monoclinic C2N3Ti8 (C2/m); HSE06; calculated band gap: 0.0 eV
orthorhombic Cs2PbTe2 (Ibam), ε_biax = +1.2% in the (001) plane; GW (G0W0@r2SCAN); calculated smallest direct gap: 2.612 eV
MgB2SiN4 (I-42m); PBEsol; static permittivity: 11
monoclinic Co2Cr (Cm), at a pressure of 4 GPa; PET-OMat-S (machine-learned potential); volume: 11 Å³/atom